First-principles data

* clean Cu(110) surface, reaction [C5H14NSi]* + HfCl4 → Cl* + [C5H14NSi]HfCl3* at a full inhibitor layer of (dimethylamino)trimethylsilane (bound by SiMe3(NMe2) → SiC5H14N* + ½ H2; 1.9 per nm²), 1.08 nm² periodic slab model: rev-vdW-DF2//r2SCAN+rVV10 (remark: not checked against measurements) reaction energy (from the separated reactants to the adsorbed products) -0.86 eV
* TiN(111), with a full layer of O in the places of the next N, and H on one O in three versus amorphous SiO2 with 4.1 OH per nm², initial uptake of bis(tert-butylimido)bis(dimethylamido)molybdenum with no inhibitor, precursor at 10 Pa: transition-state theory on rev-vdW-DF2//r2SCAN+rVV10 (no better than guessing on published processes) (remark: this method missed its lab check on sticking probabilities; first steps on ideal surfaces, not a film's selectivity; one patch of a glass that a learned potential made; the slab has a lower form; this approach missed its lab check on selectivity; uptake on SiO2 may be too high; uptake on oxidised TiN may be too high) log10 of the uptake rate on oxidised TiN over that on SiO2 (150 °C) 0.0, log10 of the uptake rate on oxidised TiN over that on SiO2 (250 °C) 0.0, log10 of the uptake rate on oxidised TiN over that on SiO2 (350 °C) 0.0
* bare NiAl(110), bis(ethylcyclopentadienyl)ruthenium adsorbed on a full inhibitor layer of butanethiol (bound by BuSH → C4H9S* + ½ H2; 6.5 per nm²), less one molecule per cell,, 0.92 nm² cell: rev-vdW-DF2//r2SCAN+rVV10 (remark: not checked against measurements; the reference layer relaxed to a lower form) molecular adsorption energy (negative if bound) -0.71 eV
* amorphous WO3 with 4.1 OH per nm² (a model of tungsten's native oxide), reaction C5H13O2Si* + H2 → C5H14O2Si + H* at a full inhibitor layer of trimethoxy(propyl)silane (bound by Si(nPr)(OMe)3 + H* → SiC5H13O2* + CH4O; 2.0 per nm²), 1.46 nm² cell: optB88-vdW//r2SCAN+rVV10 (remark: r2SCAN+rVV10 missed its lab check on layers' densities and losses; one patch of a glass that a learned potential made; the saddle covers only part of the step) activation barrier (from the adsorbed state) 2.53 eV, transition-state energy (relative to the separated reactants) 2.44 eV
* clean Mo(110) surface, reaction Ta(NtBu)(NMe2)3 → C10H26N4Ta* + H* (by C-H scission; Ta(NtBu)(NMe2)3 = (tert-butylimido)tris(dimethylamido)tantalum) at a full inhibitor layer of (dimethylamino)trimethylsilane (bound by SiMe3(NMe2) → SiC5H14N* + ½ H2; 2.0 per nm²), cell footprint 1.54 nm², gas pressure set to 10 Pa: transition-state theory on rev-vdW-DF2//r2SCAN+rVV10 (remark: not checked against measurements; a product has no bond to the surface, and might desorb; with estimated vibrations) log10 of the reverse rate constant in s⁻¹ (250 °C) 7.7
* amorphous HfO2 with 6.7 OH per nm², reaction O-H* + HfCp(NMe2)3 → O-Hf(C5H5)(NMe2)2* + HNMe2 (HfCp(NMe2)3 = (cyclopentadienyl)tris(dimethylamido)hafnium) at a full inhibitor layer of acetic acid (bound by AcOH + OH* → C2H3O2* + H2O; 6.7 per nm²), less one molecule per cell,, 1.19 nm² cell: HSE06-D3(BJ)//r2SCAN+rVV10 (remark: not checked against measurements; a surface atom is drawn up, over an unknown barrier; from a constrained structure, not a true saddle; one patch of a glass that a learned potential made; the inhibitors move aside, over an unknown barrier; the top may be a constrained point on the way into the layer) transition-state energy (relative to the separated reactants) 1.33 eV, shift of the transition-state energy by the inhibitor (inhibited less uninhibited surface, each at its best site) 3.08 eV
* clean Co(0001) surface, HfCl4 adsorbed on a full inhibitor layer of butylphosphonic acid (bound by BuPO3H2 → PC4H10O3* + ½ H2; 5.4 per nm²), less one molecule per cell,, cell footprint 1.47 nm², gas pressure set to 10 Pa: transition-state theory on rev-vdW-DF2//r2SCAN+rVV10 (remark: not checked against measurements; with estimated vibrations) log10 of the equilibrium fractional coverage by the intact molecule, ignoring reactions (250 °C) -8.8
* w-CoO(0001) with a bridging OH density of 5.7 × 10¹⁴ cm⁻² (Co native oxide model), tetrakis(dimethylamido)hafnium adsorbed on a full inhibitor layer of bis(dimethylamino)dimethylsilane (bound by SiMe2(NMe2)2 + H* → SiC4H12N* + C2H7N; 2.8 per nm²), less one molecule per cell,, 1.40 nm² periodic slab model: HSE06-D3(BJ)//r2SCAN+rVV10 (remark: not checked against measurements) molecular adsorption energy (negative if bound) -0.85 eV
* bare amorphous Al<sub>2</sub>O<sub>3</sub> surface, reaction [C6H5N]H* + Ru(EtCp)2 → [C6H5N]Ru(EtCp)* + EtCpH (Ru(EtCp)2 = bis(ethylcyclopentadienyl)ruthenium) at a full inhibitor layer of aniline (bound by aniline → C6H6N* + H*; 2.7 per nm²), less one molecule per cell,, cell footprint 1.11 nm², gas pressure set to 10 Pa: transition-state theory on r2SCAN+rVV10 (remark: not checked against measurements; crowded by its periodic images; one patch of a glass that a learned potential made; with estimated vibrations) log10 of the net rate per site in s⁻¹, ignoring competing reactions (150 °C) -30.2, log10 of the net rate per site in s⁻¹, ignoring competing reactions (250 °C) -24.3, log10 of the net rate per site in s⁻¹, ignoring competing reactions (350 °C) -20.5
* clean TiN(100) surface, MoO2Cl2 adsorbed on a full inhibitor layer of iodoethane (bound by EtI → C2H5* + I*; 1.7 per nm²), cell footprint 1.78 nm², gas pressure set to 10 Pa: transition-state theory on r2SCAN+rVV10 (remark: not checked against measurements; with estimated vibrations) log10 of the equilibrium fractional coverage by the intact molecule, ignoring reactions (400 °C) 0.0
* amorphous SiO<sub>2</sub> surface with an OH density of 4.1 nm⁻², reaction [C6H6O3P]* + Ru(tmm)(CO)3 → [C6H6O3P]Ru(tmm)(CO)2* + CO (Ru(tmm)(CO)3 = tricarbonyl(trimethylenemethane)ruthenium) at a full inhibitor layer of phenylphosphonic acid (bound by PhPO3H2 + OH* → PC6H6O3* + H2O; 3.4 per nm²), less one molecule per cell,, cell footprint 1.45 nm², gas pressure set to 10 Pa: transition-state theory on optB88-vdW//r2SCAN+rVV10 (remark: not checked against measurements; an unconfirmed saddle; one patch of a glass that a learned potential made; the slab has a lower form; with estimated vibrations) Arrhenius activation energy of the reaction from the adsorbed state (250 °C) 1.62 eV, log10 of the rate constant of the reaction from the adsorbed state in s⁻¹ (250 °C) -2.4, log10 of the reverse rate constant in s⁻¹ (250 °C) 9.0, log10 of the reaction probability per collision (250 °C) -11.0
* bare Ru(10-10), reaction MoCl5 → MoCl4* + Cl* at a full inhibitor layer of aniline (bound by aniline → C6H6N* + ½ H2; 3.3 per nm²), 0.92 nm² cell, gas at 10 Pa: transition-state theory on r2SCAN+rVV10 (remark: not checked against measurements; each molecule is taken to wait as the bound ion; its electronic state is in doubt; r2SCAN+rVV10's magnetism here may be an artefact; the adsorbed precursor is ionized, so this holds only at about one per cell; the inhibitors move aside, over an unknown barrier; the product can fall back, so it assumes a further step that takes 1 s; with estimated vibrations) log10 of the net rate per site in s⁻¹, ignoring competing reactions (250 °C) -10.0, log10 of the net rate per site in s⁻¹, ignoring competing reactions (400 °C) -8.2, log10 of the net rate per site in s⁻¹, ignoring competing reactions (550 °C) -7.9
* hydroxylated m-ZrO<sub>2</sub>(-111) slab carrying 4.5 bridging OH per nm², tricarbonyl(trimethylenemethane)ruthenium adsorbed on a full inhibitor layer of ethanol (bound by EtOH + OH* → C2H5O* + H2O; 4.5 per nm²), 1.33 nm² periodic slab model: transition-state theory on r2SCAN+rVV10 (remark: not checked against measurements; with estimated vibrations) Arrhenius activation energy of molecular desorption (250 °C) 0.49 eV, log10 of the prefactor of molecular desorption in s⁻¹ (250 °C) 17.8, log10 of the rate constant of molecular desorption in s⁻¹ (150 °C) 11.9, log10 of the rate constant of molecular desorption in s⁻¹ (250 °C) 13.0
* bare cubic TaN(100), distorted, reaction Ru(chd)(CO)3 → RuC9H8O3* (in which its C bonds to the surface's N; Ru(chd)(CO)3 = tricarbonyl(1,3-cyclohexadiene)ruthenium), 1.54 nm² cell: rev-vdW-DF2//r2SCAN+rVV10 (remark: r2SCAN+rVV10 missed its lab check on barriers; a structure isn't fully relaxed; its electronic state is in doubt; the ideal slab's distortion is peculiar to this cell) activation barrier (from the adsorbed state) 1.24 eV, transition-state energy (relative to the separated reactants) -1.49 eV
* disordered RuO2 layer on Ru(0001), with 3.8 OH per nm² (a model of ruthenium's native oxide), reaction Ru(EtCp)2 → C14H17Ru* + H* (by C-H scission; Ru(EtCp)2 = bis(ethylcyclopentadienyl)ruthenium) at a full inhibitor layer of acetic acid (bound by AcOH + OH* → C2H3O2* + H2O; 3.8 per nm²), 1.57 nm² cell: r2SCAN+rVV10 (remark: not checked against measurements; one patch of a glass that a learned potential made) reaction energy (from the separated reactants to the adsorbed products) -0.30 eV
* amorphous MoO<sub>3</sub> with 4.1 OH/nm² (native-oxide model for Mo) after O-H* + MoO<sub>2</sub>Br<sub>2</sub> → O-MoO<sub>2</sub>Br* + HBr, H2 adsorbed, 1.46 nm² periodic slab model: r2SCAN+rVV10 (remark: one patch of a glass that a learned potential made; the precursor's own reaction is doubtful) shortest distance from the molecule's H to the surface's O 2.71 Å, net Bader charge of the adsorbed molecule 0.01 e
* clean Pt(111) surface, reaction Ru(tmm)(CO)3 → Ru(tmm)(CO)2* + CO* (Ru(tmm)(CO)3 = tricarbonyl(trimethylenemethane)ruthenium) at a full inhibitor layer of pyridine (bound by pyridine → C5H4N* + ½ H2; 4.2 per nm²), 1.67 nm² periodic slab model: r2SCAN+rVV10 (remark: an unconfirmed saddle) Bader charge of the reacting Pt atom at the transition state 0.09 e, Bader charge of the reacting Ru atom at the transition state 0.87 e, Bader charge of the reacting C atom at the transition state 1.13 e
* (0001) surface of β-Si<sub>3</sub>N<sub>4</sub> bearing 6.0 chlorine atoms and 6.0 NH groups per square nanometer, MoCl5 adsorbed, 1.50 nm² periodic slab model: r2SCAN+rVV10 shortest distance from the molecule's Cl to the surface's Cl 3.55 Å, net Bader charge of the adsorbed molecule 0.00 e
* amorphous Si2N2O with 1.7 NH2, 3.4 OH and 3.4 NH per nm², reaction O-H* + Hf(OtBu)4 → O-Hf(OtBu)3* + tBuOH (Hf(OtBu)4 = tetrakis(tert-butoxo)hafnium), 1.18 nm² cell: optB88-vdW//r2SCAN+rVV10 (remark: r2SCAN+rVV10 missed its lab check on barriers; a lower, reacted state exists; crowded by its periodic images; its edge-sharing tetrahedra may be unusually reactive; one patch of a glass that a learned potential made; the slab has a lower form) activation barrier (from the adsorbed state) 0.33 eV
* clean C54-TiSi<sub>2</sub>(001), tetrakis(dimethylamido)hafnium adsorbed on a full inhibitor layer of ethanol (bound by EtOH → C2H5O* + H*; 5.1 per nm²), less one molecule per cell,, 1.57 nm² periodic slab model: r2SCAN+rVV10 (remark: not checked against measurements; the slab has a lower form) molecular adsorption energy (negative if bound) -0.83 eV
* Si(100)-(2×1), with one H on each dimer atom, carrying the product of MoOF4 → MoOF4* (with new covalent bonds, with further changes of bonds), H2 adsorbed, 1.18 nm² periodic slab model: HSE06-D3(BJ)//r2SCAN+rVV10 (remark: not checked against measurements; the precursor's own reaction is doubtful) molecular adsorption energy (negative if bound) -0.06 eV
* hydroxylated (0001) surface of wurtzite ZnO with 5.6 bridging OH groups per nm², reaction HfCl4 → HfCl3* + Cl* at a full inhibitor layer of butanethiol (bound by BuSH + OH* → C4H9S* + H2O; 5.5 per nm²), 1.44 nm² periodic slab model: r2SCAN+rVV10 (remark: not checked against measurements; in the adsorbed product the ligand only bridges to the surface; other bonds change too; the polar slab has an unscreened field) reaction energy (from the separated reactants to the adsorbed products) 1.60 eV
* bare W(110), reaction Hf(MeCp)2Me2 → C14H19Hf* + H* (by C-H scission; Hf(MeCp)2Me2 = dimethylbis(methylcyclopentadienyl)hafnium) at a full inhibitor layer of aniline (bound by aniline → C6H6N* + ½ H2; 2.7 per nm²), less one molecule per cell,, 1.48 nm² cell, gas at 10 Pa: transition-state theory on rev-vdW-DF2//r2SCAN+rVV10 (remark: not checked against measurements; assumes that the H is carried off; with estimated vibrations) log10 of the net rate per site in s⁻¹, ignoring competing reactions (150 °C) 4.1, log10 of the net rate per site in s⁻¹, ignoring competing reactions (250 °C) 3.8, log10 of the net rate per site in s⁻¹, ignoring competing reactions (350 °C) 2.9
* 4H-SiC(0001) with 1 ML of H (one atop each surface Si), tricarbonyl(trimethylenemethane)ruthenium adsorbed, 0.98 nm² periodic slab model: r2SCAN+rVV10 (remark: on the hexagonally stacked one of this polytype's two terraces) shortest distance from the molecule's O to the surface's H 2.75 Å, net Bader charge of the adsorbed molecule -0.02 e